First-principles data

We ran r²SCAN on CaAuAl3 in I4mm and found that its electron occupation of the 5d subshell per gold atom is 9.6, its band center ε_5d − E_F of occupied Au states is -5.57 eV, its electron occupation of the 3p subshell per aluminum atom is 2.5 and its band center ε_3p − E_F of occupied Al states is -3.12 eV.
When Tb2Ge2O7 in P41212 is calculated with r²SCAN, the electron occupation of the 5d subshell per terbium atom is 1.2, the band center ε_5d − E_VBM of occupied Tb states is -2.30 eV, the electron occupation of the 4s subshell per germanium atom is 0.5, the band center ε_4s − E_VBM of occupied Ge states is -6.53 eV, the electron occupation of the 4p subshell per germanium atom is 1.0 and the band center ε_4p − E_VBM of occupied Ge states is -3.45 eV.